{"formula": "gas-phase reaction Ge(SiCl3)Cl3 → GeCl3 + SiCl3", "xc": "PBE0-D3(BJ)", "Ge-Si bond distance to the departing ligand in the reactant complex [Å]": 2.379, "total Wiberg-Mayer bond order to the leaving ligand": 0.77, "inverse compliance constant of the breaking bond [N/m]": 165, "Q_Bader(L), L = leaving ligand, reactant geometry [e]": 0.22, "bond snapping energy (electronic, unrelaxed fragments) [kJ mol⁻¹]": 280}